DFT results

1. orthorhombic W$_{5}$Mo (space group Cmmm, #65): r²SCAN modulus of rigidity 156 GPa, elastic modulus (E) 400 GPa, Poisson's ratio σ 0.29, mass density 17.7 g/cm^3, modulus of hydrostatic compression 312 GPa, universal elastic anisotropy index 0.04
2. Sr2IrSn8 (space group P4/mmm): r²SCAN Drude plasma frequency 3.26 eV, r.m.s. Fermi speed 6.56 ×10⁵ m/s, ρ$_{0λ}$ product 32.4 ×10⁻¹⁶ Ω m², lowest plasma frequency ω$_{p}$ 2.59 eV, ω$_{p}$,max 3.55 eV, resistivity scaling figure of merit ρλ for the best axis 27.9 ×10⁻¹⁶ Ω m²
3. monoclinic NiPt$_{3}$B$_{2}$ (space group Pm, #6): r²SCAN Im ε$_{inter}$ at ħω = 3 eV 14, Im ε$_{inter}$ at ħω = 5 eV 12
4. orthorhombic ScHfGa$_{4}$ (space group Immm, #71): r²SCAN average Sc Bader charge 1.41 e, average Hf Bader charge 1.27 e, average Ga Bader charge -0.67 e
5. orthorhombic BaGdAgSeS$_{2}$ (space group Cmcm, #63): r2SCAN+rVV10 number of 4d electrons per silver atom in filled states 9.8, VBM-referenced center of mass of the occupied Ag 4d partial DOS -3.91 eV, number of 5p electrons per barium atom in filled states 6.0, VBM-referenced center of mass of the occupied Ba 5p partial DOS -12.67 eV, number of 5d electrons per gadolinium atom in filled states 1.9, number of 4f electrons per gadolinium atom in filled states 7.1
6. orthorhombic Sc$_{6}$Zn$_{5}$In (space group Immm, #71): r²SCAN absorption cross section per unit volume of a small sphere in water from 400 to 700 nm 17 μm²/μm³, absorption cross section per unit volume of a small sphere in water from 700 to 1350 nm 5.0 μm²/μm³
7. tetragonal Sr$_{5}$MgAg$_{2}$ (space group I4/mcm, #140): r²SCAN CIE L* 88, CIE a* 0.00, CIELAB yellow-blue coordinate b* 8, C* 8
8. monoclinic ZrTiO$_{4}$ (zirconium titanate) (space group C2/m, #12): r²SCAN average Zr Bader charge 2.67 e, average Ti Bader charge 2.35 e, average O Bader charge -1.25 e
9. orthorhombic Ni$_{2}$CoTe$_{2}$ (space group Ibam, #72): r²SCAN number of 3d electrons per nickel atom in filled states 8.9, occupied Ni 3d band centre relative to E$_{F}$ -1.74 eV, number of 3d electrons per cobalt atom in filled states 8.0, occupied Co 3d band centre relative to E$_{F}$ -1.83 eV, number of 5s electrons per tellurium atom in filled states 1.8, occupied Te 5s band centre relative to E$_{F}$ -12.68 eV
10. monoclinic (NH$_{3}$OH)$_{2}$TiF$_{6}$·2H$_{2}$O (space group P2$_{1}$/c, #14): r2SCAN + spin-orbit coupling SOC-induced valence-band spin splitting 0.00 meV, linear spin-splitting coefficient for holes 0.00 eV Å, spin splitting Δ$_{CB}$ 0.00 meV, spin-splitting parameter α of the conduction band 0.00 eV Å
11. Mn2S3 (space group P-31c): r²SCAN average Mn Bader charge 1.32 e, average S Bader charge -0.88 e
12. tetragonal HfPd$_{6}$Sn (space group P4/mmm, #123): r²SCAN formation energy -0.70 eV atom⁻¹
13. monoclinic AuZn$_{2}$Ga (space group P2$_{1}$/m, #11): r²SCAN Im ε$_{inter}$ at ħω = 3 eV 13, Im ε$_{inter}$ at ħω = 5 eV 3.5
14. TiWRh6 (space group P-6m2): r²SCAN density of electronic states at ε$_{F}$ 0.63 per eV per atom
15. orthorhombic Sc$_{6}$Fe$_{2}$Sn (space group Immm, #71): r²SCAN resistivity–mean free path product along the worst axis 62.7 ×10⁻¹⁶ Ω m², spin polarization of the current 5 %
16. trigonal CsYCr$_{2}$O$_{8}$ (space group P$\bar{3}$m1, #164): r²SCAN valence-band hole effective mass within the ab plane 2.6 m0, hole mass parallel to the c-axis 24 m0
17. LiRhPdIn (space group F-43m): r²SCAN Im ε$_{inter}$ at ħω = 0.5 eV 17, Im ε$_{inter}$ at ħω = 0.75 eV 21, Im ε$_{inter}$ at ħω = 1 eV 27, Im ε$_{inter}$ at ħω = 1.25 eV 28, Im ε$_{inter}$ at ħω = 1.5 eV 24, Im ε$_{inter}$ at ħω = 2 eV 19
18. orthorhombic Au$_{2}$SiTe$_{3}$ (space group Imm2, #44): r2SCAN+rVV10 modulus of rigidity 17.5 GPa, elastic modulus (E) 48.0 GPa, Poisson's ratio σ 0.37, mass density 7.65 g/cm^3, modulus of hydrostatic compression 60.0 GPa, universal elastic anisotropy index 1.1
19. cubic Ni$_{2}$AuIn (space group Fm$\bar{3}$m, #225): r²SCAN average Ni Bader charge 0.02 e, average Au Bader charge -0.66 e, average In Bader charge 0.62 e
20. tetragonal CaPtGe$_{2}$Si (space group I4mm, #107): r²SCAN R at λ = 450 nm 49 %, R at λ = 550 nm 46 %, R at λ = 633 nm 53 %, R at λ = 650 nm 55 %
21. monoclinic LaNiAl (space group P2$_{1}$/c, #14): r²SCAN Im ε$_{inter}$ at ħω = 3 eV 15, Im ε$_{inter}$ at ħω = 5 eV 7.1
22. trigonal AgCuZnF$_{6}$ (space group P$\bar{3}$1c, #163): r²SCAN splitting between the top valence band and the next same-spin band 0.00 eV
23. Li2CuN (space group Pnma): r²SCAN band gap E$_{g}$ neglecting spin-orbit coupling (r2SCAN) 0.17 eV
24. monoclinic YIrZn$_{11}$ (space group C2/m, #12): r²SCAN density of states at the Fermi level with spin-orbit coupling 0.32 per eV per atom, cohesion energy calculated with SO coupling 2.32 eV atom⁻¹
25. hexagonal HfNbRh$_{6}$ (space group P$\bar{6}$m2, #187): r²SCAN number of 5d electrons per hafnium atom in filled states 2.9, occupied Hf 5d band centre relative to E$_{F}$ -2.95 eV, number of 4d electrons per niobium atom in filled states 4.0, occupied Nb 4d band centre relative to E$_{F}$ -2.93 eV, number of 4d electrons per rhodium atom in filled states 8.2, occupied Rh 4d band centre relative to E$_{F}$ -2.88 eV
26. monoclinic Ba$_{2}$N$_{2}$I (space group C2/c, #15): HSE calculated electronic band gap 0.47 eV
27. triclinic K$_{4}$SnSb$_{2}$F$_{14}$ (space group P$\bar{1}$, #2): r2SCAN shifted to the HSE06 gap energy at which direct absorption first reaches 1 per micrometre 5.89 eV, calculated optical absorption onset relative to E$_{g}$ 0.15 eV, energy at which direct absorption first reaches 10 per micrometre 6.19 eV, direct absorption coefficient at 589 nm 0.00 per μm, ideal solar cell efficiency for a 0.5 μm thick absorber with direct absorption only 0.0 %
28. hexagonal Sc$_{3}$Pd$_{2}$In$_{3}$ (space group P$\bar{6}$2m, #189): r²SCAN Re(ε) at 633 nm -5.2, imaginary part of the relative permittivity at 633 nm 18
29. Hf2ON2 (space group P1): r²SCAN number of 5d electrons per hafnium atom in filled states 1.9, VBM-referenced center of mass of the occupied Hf 5d partial DOS -3.44 eV, number of 2p electrons per oxygen atom in filled states 4.9, VBM-referenced center of mass of the occupied O 2p partial DOS -4.24 eV, number of 2p electrons per nitrogen atom in filled states 4.2, VBM-referenced center of mass of the occupied N 2p partial DOS -2.27 eV
30. orthorhombic Li$_{5}$FeBr$_{8}$ (space group Cmmm, #65): HSE calculated E$_{g}$ (direct) 2.65 eV
31. orthorhombic Mg$_{14}$HfSn (space group Amm2, #38): r²SCAN PDOS(E$_{F}$) of hafnium 5d orbitals per eV per atom of Hf 1.48, PDOS(E$_{F}$) of tin 5s orbitals per eV per atom of Sn 0.030, PDOS(E$_{F}$) of tin 5p orbitals per eV per atom of Sn 0.26
32. FeRh2Ir2 (space group Immm): r²SCAN Drude plasma frequency 4.61 eV, r.m.s. Fermi speed 3.40 ×10⁵ m/s, ρ$_{0λ}$ product 8.70 ×10⁻¹⁶ Ω m², lowest plasma frequency ω$_{p}$ 3.51 eV, ω$_{p}$,max 5.52 eV, resistivity scaling figure of merit ρλ for the best axis 6.69 ×10⁻¹⁶ Ω m²